First-principles data

r²SCAN with semicore states predicts that an O atom (bonded to 1 Ga and 3 Zn at 1.88 to 2.20 Å) in amorphous indium gallium zinc oxide with an atomic ratio of In:Ga:Zn = 2:1:1 (no defects, quench #4) (remark: such values missed their lab check; a learned potential made the glass) has a ¹⁷O quadrupole coupling C_Q (eQV_zz/h) of 3.44 MHz.